Calculated properties

GGA-PBEsol predicts that the (100) surface of MnFe7 (I4/mmm) (7.9 Å film) has a magnetic moment of 2.12 μ_B/atom.
r²SCAN+rVV10 predicts that tetragonal NiCo₂ (I4₁/amd, No. 141) has a magnetic moment of 1.46 μ_B/atom.
GGA-PBEsol predicts that an orthorhombic Ni₂PtFe₃(100) slab (Cmmm, No. 65) (3.6 Å slab) has a magnetic moment of 1.79 μ_B/atom.
HSE predicts that a tetragonal TbOCl(100) slab (P4/nmm, No. 129) (5.8 Å slab) has a magnetic moment of 2.00 μ_B/atom.
GGA-PBEsol predicts that the (010) surface of NpPt (Cmcm) (15.4 Å film) has a magnetic moment of 2.01 μ_B/atom.
GGA-PBEsol predicts that a tetragonal GdCsTe₄(100) slab (P4/nbm, No. 125) (10.2 Å slab) has a magnetic moment of 1.17 μ_B/atom.
HSE gives a tetragonal Cu₂NiRh(100) slab (I4̄m2, No. 119) (5.5 Å slab) a magnetic moment of 0.49 μ_B/atom.
HSE predicts that a slab model of the (0001) surface of CoIr₄ (approximately 11 Å thick, {111} in cubic notation, with platinum replacing the outermost iridium) has a magnetic moment of 0.07 μ_B/atom.
r²SCAN+rVV10 gives a tetragonal Al₃Mn₄Ta(110) slab (P4/mmm, No. 123) (6.3 Å slab) a magnetic moment of 1.53 μ_B/atom.
GGA-PBEsol gives tetragonal PtCo₄Ru₂GeSi₄ (I4mm, No. 107) a magnetic moment of 0.14 μ_B/atom.
r²SCAN gives LaCoAs2 (P4/nmm) a magnetic moment of 0.19 μ_B/atom.
r²SCAN gives a tetragonal AlCoY₂(110) slab (P4/mmm, No. 123) (7.2 Å slab) a magnetic moment of 0.16 μ_B/atom.
mTASK gives a dittmarite-type KH₂MnPO₅(100) slab (8.5 Å slab) (remark: not the ground state) a magnetic moment of 0.50 μ_B/atom.
r²SCAN predicts that a slab model of the (112̄0) surface of PtCo₃Rh (thickness ~8 Å, Ni replacing the outermost Rh atoms) has a magnetic moment of 1.41 μ_B/atom.
PBEsol+SOC gives the (10-10) surface of Mn2Fe3Al4 (P-3m1) (7.1 Å film) a magnetic moment of 1.10 μ_B/atom.
r²SCAN gives cubic UCs₂Br₆ (Fm3̄m, No. 225) a magnetic moment of 0.22 μ_B/atom.
r²SCAN+rVV10 gives orthorhombic FeSc₃C₄ (Immm, No. 71) a magnetic moment of 0.22 μ_B/atom.
GGA-PBEsol predicts that a trigonal CoIr₂Sc₃(101̄0) slab (P3̄m1, No. 164) (7.7 Å slab) has a magnetic moment of 0.00 μ_B/atom.
r²SCAN+rVV10 predicts that Na2Cu2CrTe4 (C2/m) has a magnetic moment of 0.30 μ_B/atom.
GGA-PBEsol predicts that a (010) film of Co2Pt2NiAl (about 7 Å thick (on the ordered crystal's own axes)) has a magnetic moment of 0.67 μ_B/atom.
GGA-PBEsol gives a tetragonal IrFeYSi₂(100) slab (I4̄m2, No. 119) (6.0 Å slab) a magnetic moment of 0.23 μ_B/atom.
r²SCAN+rVV10 gives tetragonal Co₂Fe₃ (P4/mmm, No. 123) a magnetic moment of 2.43 μ_B/atom.
PBEsol+SOC gives tetragonal PtCo₂W (I4̄m2, No. 119) a magnetic moment of 0.36 μ_B/atom.
GGA-PBEsol predicts that a slab model of the (110) surface of CV₂ (thickness ~7 Å, Cr replacing the outermost V atoms) has a magnetic moment of 0.20 μ_B/atom.
r²SCAN gives a rhombohedral Cu₂Co₅(112̄0) slab (R3̄m, No. 166) (6.2 Å slab) a magnetic moment of 1.34 μ_B/atom.
N12 predicts that a hexagonal Al₃CrLa₂(101̄0) slab (P6₃/mmc, No. 194) (14.8 Å slab) has a magnetic moment of 0.47 μ_B/atom.
r²SCAN predicts that a monoclinic Nb₂FeO₆(010) slab (C2/m, No. 12) (5.6 Å slab) has a magnetic moment of 0.44 μ_B/atom.
GGA-PBEsol predicts that the (101) surface of FeIn2Se4 (I-42m) (10.3 Å film) has a magnetic moment of 0.57 μ_B/atom.
B3LYP gives monoclinic FeAuBaF₆ (C2, No. 5) a magnetic moment of 0.56 μ_B/atom.
HSE03 predicts that the (100) surface of KMnCl3 (P4/mbm) (6.9 Å film) (remark: not the ground state) has a magnetic moment of 1.00 μ_B/atom.
r²SCAN predicts that orthorhombic CuPd₃Fe (Cmcm, No. 63) has a magnetic moment of 0.83 μ_B/atom.
r²SCAN+rVV10 predicts that a monoclinic AlMnB(010) slab (C2/m, No. 12) (5.8 Å slab) has a magnetic moment of 0.66 μ_B/atom.